Computed values

With PBEsol, we obtain for monoclinic Sn2GeSi (space group Cm) a lowest zone-center optical phonon frequency (negative if imaginary) of 39.24 cm^-1.
With SevenNet-l3i5 (machine-learned potential), we obtain for rhombohedral Al2GaInO6 (space group R3) an atomic volume of 10 Å³ per atom.
Calculations on a Fe atom occupying a Si lattice site (site 6 of 7) in monoclinic SnSi7C6Ge2 (space group Pm) (with 7.14% iron) with PBEsol yield a density of states within about 0.4 eV of the Fermi energy of 0.168 states/eV per atom and a spin polarisation in the vicinity of the Fermi level of -25.78 %.
Calculations on monoclinic Zn6CdMgO8 (space group Cm) with PBEsol yield an orientationally averaged effective hole mass (harmonic average) of 0.538 m0 and a mixing enthalpy with respect to Pm CdZn3O4 and Pm MgZn3O4 of 2.618 meV atom⁻¹.